Computed values

| compound | space group | system | theory | remark | log10 O self-diffusivity (or upper limit) in MD simulations with a universal machine-learned force field at T = 1200 K and 2% O-site vacancy concentration [cm²/s] | log₁₀ O-ion conductivity (or upper bound) at 1200 K with 2% O vacancies from MD with a universal interatomic potential [S/cm] |
|---|---|---|---|---|---|---|
| Ba3O5Ti | No. 186 | element: O, temperature: 1200, vacancies: 2 | PET-MAD, by classical dynamics | an upper limit | -7.22 | -2.00 |
| double perovskite Ba2ScNbO6 | Fm-3m | element: O, temperature: 1200, vacancies: 2 | PET-MAD, by classical dynamics | an upper limit | -7.09 | -1.90 |
| Mg2ScNbO6 | R3 | element: O, temperature: 1200, vacancies: 2 | PET-MAD, by classical dynamics | an upper limit | -7.06 | -1.56 |